Computed values

HSE06 on r2SCAN geometries run on low-density amorphous structure of InGaZnO4 at 4.75 grams per cubic centimetre, O atom (bonded to 2 In and 1 Zn; 3.04 Å from the defect) at an O vacancy holding two H (charge 0; as two H on metals; the missing O was bonded to 2 In and 1 Ga; nearest metals Ga at 1.9 Å, In at 2.3 Å, In at 2.3 Å, In at 3.5 Å and Zn at 4.0 Å) (remark: such values missed their lab check; a learned potential made the glass) finished: ¹⁷O quadrupole coupling constant (C_Q) = 5.14 MHz